Calculated properties

LAK on r²SCAN geometries predicts that an O atom (bonded to 1 Ga and 2 Zn; 3.45 Å from the defect) at an O vacancy (charge 0; the missing O was bonded to 2 Ga and 1 Zn; nearest metals Ga at 1.5 Å, Ga at 1.6 Å, Zn at 2.4 Å, Zn at 3.1 Å and Ga at 3.2 Å) in amorphous Ga-Zn oxide (Ga:Zn = 2:1) (remark: such values missed their lab check; a learned potential made the glass) has a ¹⁷O quadrupolar coupling constant C_Q of 4.14 MHz.
DFT-HSE06 predicts that Pd replacing C in Si₂CN₄ (Aea2) (chemical potentials referenced to the elemental phases) (remark: a hybrid suits this metal reservoir poorly; not checked against measurements) has a defect formation energy of the -2 charge state for E_F at the valence band edge of 12.38 eV and a defect formation energy of the -3 charge state for E_F at the valence band edge of 16.48 eV.
DFT-r2SCAN predicts that a Zn atom (bonded to 4 O; 3.42 Å from the defect) at interstitial H (charge -1; as a hydroxyl; nearest metals Zn at 2.4 Å, Zn at 2.5 Å, Ga at 2.6 Å, Zn at 2.7 Å and Ga at 3.2 Å) in Ga-Zn-O in the amorphous phase (Ga:Zn at. ratio 1:2) (remark: such values missed their lab check; a learned potential made the glass; the structure isn't a minimum in HSE06; metals trap two of the electrons, and in HSE06 such forms are almost never as stable as charge +1; includes a lasting rearrangement of the glass) has a ⁶⁷Zn quadrupolar coupling constant C_Q of 16.1 MHz and a η (EFG) of 0.72.
DFT-PBEsol gives the (314̄0)-plane 180° domain wall of wz-CuBr (IDB* model, kink interval 3½ cells, step mechanism: kink motion, biaxial strain (in the plane perpendicular to the polarization axis): -3%) (remark: not checked against measurements; the cell's two walls may interact; the functionals may have ended in unlike forms of the wall; a lower form on the path isn't counted) a σ_DW of -64.6 mJ/m².
G0W0@ωB97X-D3(BJ)//ωB97X-D3(BJ) gives gaseous Cu(O2CH)2 (name: bis(formato)copper) (remark: not checked against measurements) an ionisation energy of occupied level 1, counted from the highest, degenerate levels grouped of 10.8 eV, an ionisation energy of occupied level 2, counted from the highest, degenerate levels grouped of 11.5 eV, an ionisation energy of occupied level 3, counted from the highest, degenerate levels grouped of 11.7 eV, an ionisation energy of occupied level 4, counted from the highest, degenerate levels grouped of 11.9 eV, an ionisation energy of occupied level 5, counted from the highest, degenerate levels grouped of 12.2 eV and an ionisation energy of occupied level 6, counted from the highest, degenerate levels grouped of 12.3 eV.
DFT-HSE06 predicts that N on O's site next to Nb on Hf's site in monoclinic HfO2 (P21/c) (charge +1, spin 1/2, on the O site with 3 Hf at a mean 2.08 Å, about C1 symmetry, nucleus: O with 3 Hf at 2.17 to 2.27 Å and 1 Nb at 2.20 Å, 2.85 Å from the atom with the most spin) (remark: this charge is never the stable one) has an atomic p spin population ρ_p (PAW sphere) of 0.018 electrons.
DFT-r2SCAN predicts that crystalline GaAlAs₂ (P-4m2) with 6.8×10²⁰ cm⁻³ of Se impurities at 3.12% As-site occupancy (atomically ordered alloy, neutral dopants on a regular lattice, r2SCAN cell of the dopant-free crystal, SOC off) (remark: the same calculation in HSE06 missed its lab check; the sampled k-points may miss some valleys) has a shift of the absorption edge to higher energy in the dopant-free host with the same number of extra electrons in jellium of 0.365 eV, an optical effective mass for the same electron doping modelled by a uniform neutralising background instead of dopants of 0.329 m₀ and an unscreened plasma frequency of the undoped host with the same number of electrons in a jellium background of 1.69 eV.
RPBE//rev-vdW-DF2 gives the decomposition of N₂H₄* to NH₂NH* + H* over Rh(111) in the presence of coadsorbed cyclopentadienyl (Cp) at 1.3 nm⁻² (A = 1.57 nm²) (remark: the clean surface's cell may differ in width) a ΔE_a,app (covered − clean), with gas-phase reference states of 0.18 eV.
ωB97M-V/SMD//B3LYP-D4 predicts that the fifth transition state in the aqueous oxidation of the Ge-Si bond of Ge(SiH3)2(OH)-SiH3 (a cluster model of SiGe) by H2O2 with F⁻ (3 further explicit waters, etchant at 1 mol/L, its parts already together, multistep oxidation; at this point: Ge-O forms, O-O breaks and 3 H transfers) has a Ge(central)–Si(leaving) Wiberg index of 0.30, an IAO charge on the central Ge atom of 0.09 e, a q_IAO(leaving Si) of 0.88 e and a Wiberg bond index of the forming Ge–O bond of 0.14.
HSE06 on r²SCAN+rVV10 geometries predicts that wurtzite AlN with Sr on 8.33% of the cation sites and Ti on 8.33% of the cation sites (stress-free, one quasi-random Al40Sr4Ti4N48 cell) (remark: this method missed its lab check) has a calculated bandgap (counting any defect levels) of 2.8 eV.
r²SCAN+rVV10 with HSE06 band edges + a hydrogenic model with r²SCAN's band mass gives K in an interstitial position in 1T-HfS₂ (remark: a lower state may be missing) a trap level E_t − E_v (+/0) of 1.83 eV and a donor ionization energy (+/0) of 0.02 eV.
DFT-r2SCAN gives vacancy-mediated migration of Rh in NbN (P6̄m2) (on the N sublattice, in a pair with one N vacancy) (remark: not checked against measurements; an upper bound; activation energies built on it missed their lab check) a migration energy in the (001) plane of 3.60 eV, an upper limit on the migration energy for diffusion in all three dimensions of 4.50 eV and a highest saddle-point energy for solute jumps, relative to the most stable solute–vacancy pair of 0.68 eV.